Task: estimate the rev-vdW-DF2 result for GeBr5Cl (P1).
Answer: formation energy -0.41 eV per atom

Task: estimate the r2SCAN meta-GGA result for Y3CuGeO7 (P6_3).
Answer: formation energy -2.89 eV per atom

Task: estimate the r2SCAN+U result for ScAlMoO6 (P321).
Answer: formation energy -2.85 eV per atom

Task: estimate the r2SCAN+D4 result for Ga13Sb10H3Te3 (Cm).
Answer: formation energy -0.19 eV per atom

Task: estimate the r2SCAN+rVV10 result for BiMnCrTe4 (R3m).
Answer: formation energy -0.37 eV per atom

Task: estimate the HSE06+D3 result for α-tin monoxide.
Answer: formation energy -1.29 eV per atom
In the lab, it shows a formation enthalpy of -285.8 kJ/mol (romarchite).

Task: estimate the DFT (PBEsol) result for zirconium dodecaboride (ZrB12) (Fm-3m).
Answer: formation energy -0.23 eV per atom

Q: What does r2SCAN meta-GGA give for Nb4ZnGaC2 (P-6m2)?
A: The formation energy is -0.52 eV per atom.

Task: estimate the r2SCAN meta-GGA result for sodium indate (NaInO2) (R-3m).
Answer: formation energy -1.87 eV per atom

Q: What does r2SCAN meta-GGA give for Ba5Nb8O18 (P4/mmm)?
A: The formation energy is -2.95 eV per atom.

Q: What does r2SCAN meta-GGA give for Li2GaAlTe4 (I-4)?
A: The formation energy is -0.80 eV per atom.

Task: estimate the r2SCAN meta-GGA result for AcGaO (Cmcm).
Answer: formation energy -2.23 eV per atom